Computed values

Task: estimate the MACE-MPA-0 (machine-learned potential) result for tetragonal Ti₄CrS₄ in I4/m.
Answer: formation energy from the elements -1.20 eV/atom

Task: estimate the PBEsol result for Pb2NbO4 in I4/mmm.
Answer: formation energy from the elements -1.77 eV/atom

Task: estimate the PET-OMat-S (machine-learned potential) result for orthorhombic Mg₂Au₂Ga in Immm.
Answer: formation energy from the elements -0.44 eV/atom

Q: What does r2SCAN give for tetragonal MgCdZn₂S₄ in I-4m2?
A: The formation energy from the elements is -0.91 eV/atom.

Task: estimate the HSE06 result for CaAuZn2Ge in I4mm.
Answer: formation energy from the elements -0.47 eV/atom

Q: What does SevenNet-0 (machine-learned potential) give for hexagonal YAuPb in P6₃/mmc (remark: doubtful: it relaxed to a cell whose proportions differ from the given one's by over 8%)?
A: The formation energy from the elements is -0.58 eV/atom.

Q: What does PBEsol give for monoclinic Ga₄B₂N₄AsP in Cm?
A: The formation energy from the elements is -0.40 eV/atom.

Q: What does MS2 give for cubic Zr₄Ag₃Pd₅Sn₄ in P-43m (remark: doubtful: it includes the strain energy of another functional's geometry)?
A: The formation energy from the elements is -0.59 eV/atom.

Q: What does PBEsol give for orthorhombic Y₂Nb₃VGe₄ in C222?
A: The formation energy from the elements is -0.64 eV/atom.

Task: estimate the r2SCAN result for orthorhombic NbIrCo₂ in Amm2.
Answer: formation energy from the elements -0.23 eV/atom

Task: estimate the PBEsol result for monoclinic HgPbZn₂S₃Se in Cm.
Answer: formation energy from the elements -0.46 eV/atom

Task: estimate the PBEsol result for monoclinic C₄H₃RuO₄P in Cc (remark: doubtful: it includes the strain energy of another functional's geometry).
Answer: formation energy from the elements -0.44 eV/atom

Q: What does HSE06 give for tetragonal PbHgS₂ in P4/mmm (remark: doubtful: it includes the strain energy of another functional's geometry)?
A: The formation energy from the elements is -0.23 eV/atom.

Task: estimate the SCAN result for BaAl2Mn2O8 in P-3 (remark: doubtful: it includes the strain energy of another functional's geometry).
Answer: formation energy from the elements -2.57 eV/atom

Task: estimate the PBEsol result for orthorhombic Sr₂Rh₂Fe in Immm (remark: not the ground state).
Answer: formation energy from the elements -0.04 eV/atom

Task: estimate the PBEsol result for trigonal BaSiV₂O₈ in P-3m1.
Answer: formation energy from the elements -2.73 eV/atom